Computed values

(101)-oriented α-cristobalite SiO₂ with a single-silanol surface concentration of 4.9 × 10¹⁴ cm⁻², C atom (in C4H10InO3; bonded to 2 H, O and C) of the adsorbed product of the step O-InEt2* + O3 → O-InEt(OOOEt)* (earlier: InEt3 binds at O-H and loses Et as C2H6), coverage 0.61 per nm² / HSE06 ΔSCF on r²SCAN+rVV10 geometries (remark: its lab check passed, but had no case like this; the product may have lower forms) / core-level C 1s binding energy (from the vacuum level of the adsorbate-free surface, calibrated to one measured line) 291.98 eV
chlorinated α-Al₂O₃ (0001), terminal Cl at 5.1 nm⁻², bridging OH at 5.1 nm⁻², C atom (in C9H21O3Ti; bonded to 3 H and C; one of 6 alike) of the adsorbed product of the step O-H* + Ti(OiPr)4 → O-Ti(OiPr)3* + iPrOH, coverage 0.73 per nm² / HSE06 ΔSCF on r²SCAN+rVV10 geometries (remark: its lab check passed, but had no case like this; the product may have lower forms) / core-level C 1s binding energy (from the vacuum level of the adsorbate-free surface, calibrated to one measured line) 291.22 eV